Computed values

CHCHCHCHCH/Rh(100) by rev-vdW-DF2 => net Bader charge of the adsorbate -0.51 e, ΔΦ_ads at an area of 1.16 nm² per adsorbate -0.65 eV, maximum harmonic vibrational wavenumber of the adsorbate 3011 1/cm
atomic N on the bare surface of amorphous Al₂O₃, coverage of 0.90 × 10¹⁴ cm⁻² by r2SCAN+rVV10 (remark: one small patch, and a learned potential made the glass) => net Bader charge of the adsorbate -0.57 e, adsorption-induced vacuum level shift 0.36 eV, adsorbate magnetic moment, Hirshfeld spin analysis, magnitude 0.79 Bohr magnetons